| Compound | Symmetry | Theory | Result |
|---|---|---|---|
| K2CuF2Br2 | #12 | DFT-PBEsol | energy of formation -1.75 eV/atom |
| ordered Sr2Sb0.5As0.5 | #123 | HSE12 | volume 37.0 Å³/atom |
| Sc3Pt2In | #123 | DFT (LDA) | volume 18.3 Å³/atom |
| HfZr3V4N4 | #107 | DFT-PBEsol | elastic constant C33 449.9 GPa; elastic constant C44 128.9 GPa; Poisson's ratio (Hill average) 0.250; longitudinal speed of sound in a polycrystal 7.319 km/s; transverse speed of sound in a polycrystal 4.226 km/s; elastic Debye temperature 603.2 K |